First-principles data

| Crystal | Theory | Remark | Result |
|---|---|---|---|
| melt-quenched amorphous 52ZrO₂-35HfO₂-13Ta₂O₅ (mol%) | r²SCAN+rVV10 | a learned potential made the glass; this method failed its lab check; its conductivities tend to be low | Allen–Feldman thermal conductivity κAF at T = 100 K 0.424 W/m·K; Allen–Feldman thermal conductivity κAF at T = 150 K 0.595 W/m·K; Allen–Feldman thermal conductivity κAF at T = 200 K 0.724 W/m·K; Allen–Feldman thermal conductivity κAF at T = 250 K 0.817 W/m·K; Allen–Feldman thermal conductivity κAF at T = 400 K 0.969 W/m·K; Allen–Feldman thermal conductivity κAF at T = 500 K 1.02 W/m·K |
| amorphous Hf86Ti14 oxide | r²SCAN+rVV10 | a learned potential made the glass; this method failed its lab check; its conductivities tend to be low | Allen–Feldman thermal conductivity κAF at T = 600 K 1.04 W/m·K |
| melt-quenched amorphous Ge₂₀Si₁₂As₅Se₆₃ | r²SCAN+rVV10 | a learned potential made the glass; this method failed its lab check; its conductivities tend to be low | Allen–Feldman thermal conductivity κAF at T = 100 K 0.135 W/m·K; Allen–Feldman thermal conductivity κAF at T = 150 K 0.145 W/m·K; Allen–Feldman thermal conductivity κAF at T = 200 K 0.149 W/m·K; Allen–Feldman thermal conductivity κAF at T = 250 K 0.151 W/m·K; Allen–Feldman thermal conductivity κAF at T = 400 K 0.154 W/m·K; Allen–Feldman thermal conductivity κAF at T = 500 K 0.155 W/m·K |
| melt-quenched amorphous 69.4HfO₂-17.6Al₂O₃-12.9TiO₂ (mol%) | r²SCAN+rVV10 | a learned potential made the glass; this method failed its lab check; its conductivities tend to be low | Allen–Feldman thermal conductivity κAF at T = 600 K 1.02 W/m·K |
| amorphous Sb6Se94 | r²SCAN+rVV10 | a learned potential made the glass; this method failed its lab check; its conductivities tend to be low | Allen–Feldman thermal conductivity κAF at T = 100 K 0.125 W/m·K; Allen–Feldman thermal conductivity κAF at T = 150 K 0.131 W/m·K; Allen–Feldman thermal conductivity κAF at T = 200 K 0.133 W/m·K; Allen–Feldman thermal conductivity κAF at T = 250 K 0.134 W/m·K; Allen–Feldman thermal conductivity κAF at T = 400 K 0.135 W/m·K; Allen–Feldman thermal conductivity κAF at T = 500 K 0.136 W/m·K |
| melt-quenched amorphous 57In₂O₃·43Ga₂O₃ | r²SCAN+rVV10 | a learned potential made the glass; this method failed its lab check; its conductivities tend to be low | Allen–Feldman thermal conductivity κAF at T = 600 K 0.902 W/m·K |
| amorphous Sb35Ge26Se39 | r²SCAN+rVV10 | a learned potential made the glass; this method failed its lab check; its conductivities tend to be low | Allen–Feldman thermal conductivity κAF at T = 600 K 0.162 W/m·K |
| melt-quenched amorphous 32.4ZnO-31.3SnO₂-24.6ZrO₂-11.7Al₂O₃ (mol%) | r²SCAN+rVV10 | a learned potential made the glass; this method failed its lab check; its conductivities tend to be low | Allen–Feldman thermal conductivity κAF at T = 100 K 0.438 W/m·K; Allen–Feldman thermal conductivity κAF at T = 150 K 0.603 W/m·K; Allen–Feldman thermal conductivity κAF at T = 200 K 0.723 W/m·K; Allen–Feldman thermal conductivity κAF at T = 250 K 0.808 W/m·K; Allen–Feldman thermal conductivity κAF at T = 400 K 0.944 W/m·K; Allen–Feldman thermal conductivity κAF at T = 500 K 0.986 W/m·K |
| melt-quenched amorphous Sb₂₇S₇₃ | r²SCAN+rVV10 | a learned potential made the glass; this method failed its lab check; its conductivities tend to be low | Allen–Feldman thermal conductivity κAF at T = 600 K 0.176 W/m·K |
| melt-quenched amorphous 61.3Ta₂O₅-31.9HfO₂-6.7Nb₂O₅ (mol%) | r²SCAN+rVV10 | a learned potential made the glass; this method failed its lab check; its conductivities tend to be low | Allen–Feldman thermal conductivity κAF at T = 600 K 0.814 W/m·K |
| melt-quenched amorphous 43.5TiO₂-38.8SiO₂-17.6Nb₂O₅ (mol%) | r²SCAN+rVV10 | a learned potential made the glass; this method failed its lab check; its conductivities tend to be low | Allen–Feldman thermal conductivity κAF at T = 100 K 0.422 W/m·K; Allen–Feldman thermal conductivity κAF at T = 150 K 0.584 W/m·K; Allen–Feldman thermal conductivity κAF at T = 200 K 0.700 W/m·K; Allen–Feldman thermal conductivity κAF at T = 250 K 0.784 W/m·K; Allen–Feldman thermal conductivity κAF at T = 400 K 0.934 W/m·K; Allen–Feldman thermal conductivity κAF at T = 500 K 0.987 W/m·K |
| amorphous Si73Zr12Ti9B6 oxide | r²SCAN+rVV10 | a learned potential made the glass; this method failed its lab check; its conductivities tend to be low | Allen–Feldman thermal conductivity κAF at T = 100 K 0.424 W/m·K; Allen–Feldman thermal conductivity κAF at T = 150 K 0.566 W/m·K; Allen–Feldman thermal conductivity κAF at T = 200 K 0.663 W/m·K; Allen–Feldman thermal conductivity κAF at T = 250 K 0.733 W/m·K; Allen–Feldman thermal conductivity κAF at T = 400 K 0.863 W/m·K; Allen–Feldman thermal conductivity κAF at T = 500 K 0.911 W/m·K |